{"formula": "gaseous CoH2⁺", "case": "rearranged, cation of: cobalt dihydride", "xc": "ωB97M-V//ωB97X-D3(BJ)", "ground-state spin multiplicity": 3}
{"formula": "gaseous CoF4", "case": "name: cobalt tetrafluoride", "xc": "ωB97M-V//ωB97X-D3(BJ)", "ground-state spin multiplicity": 6}
{"formula": "gaseous RuF(CO)4⁺", "case": "cation of: tetracarbonylfluororuthenium", "xc": "ωB97M-V//ωB97X-D3(BJ)", "ground-state spin multiplicity": 1}
{"formula": "gaseous ReMe3", "case": "name: trimethylrhenium", "xc": "ωB97M-V//ωB97X-D3(BJ)", "ground-state spin multiplicity": 3}
{"formula": "gaseous Ta(NEtMe)⁺", "case": "rearranged, cation of: (ethylmethylamido)tantalum", "xc": "ωB97M-V//ωB97X-D3(BJ)", "remark": "a ground state's spin is unsure", "ground-state spin multiplicity": 4}
{"formula": "gaseous MoF⁺", "case": "cation of: molybdenum monofluoride", "xc": "ωB97M-V//ωB97X-D3(BJ)", "ground-state spin multiplicity": 5}
{"formula": "gaseous RuF2Cl2⁺", "case": "cation of: dichlorodifluororuthenium", "xc": "ωB97M-V//ωB97X-D3(BJ)", "ground-state spin multiplicity": 2}
{"formula": "gaseous IrF3(OH)⁺", "case": "cation of: trifluoro(hydroxo)iridium", "xc": "ωB97M-V//ωB97X-D3(BJ)", "remark": "a ground state's spin is unsure", "ground-state spin multiplicity": 1}
{"formula": "gaseous VH", "case": "name: vanadium monohydride", "xc": "ωB97M-V//ωB97X-D3(BJ)", "ground-state spin multiplicity": 5}
{"formula": "gaseous RuHF4", "xc": "ωB97M-V//PBE0-D3(BJ)", "ground-state spin multiplicity": 4}
{"formula": "gaseous WO2Cl⁻", "case": "anion of: chlorodioxotungsten", "xc": "ωB97M-V//ωB97X-D3(BJ)", "ground-state spin multiplicity": 1}
{"formula": "gaseous W(OMe)⁺", "case": "cation of: methoxotungsten", "xc": "ωB97M-V//ωB97X-D3(BJ)", "ground-state spin multiplicity": 5}
{"formula": "gaseous CuFCl⁺", "case": "cation of: chlorofluorocopper", "xc": "ωB97M-V//ωB97X-D3(BJ)", "remark": "a ground state's spin is unsure", "ground-state spin multiplicity": 3}
{"formula": "gaseous CoMe2", "case": "name: dimethylcobalt", "xc": "ωB97M-V//ωB97X-D3(BJ)", "ground-state spin multiplicity": 4}
{"formula": "gaseous HfH3", "xc": "ωB97M-V//PBE0-D3(BJ)", "ground-state spin multiplicity": 2}
{"formula": "gaseous MoEt⁺", "case": "rearranged, cation of: ethylmolybdenum", "xc": "ωB97M-V//ωB97X-D3(BJ)", "ground-state spin multiplicity": 5}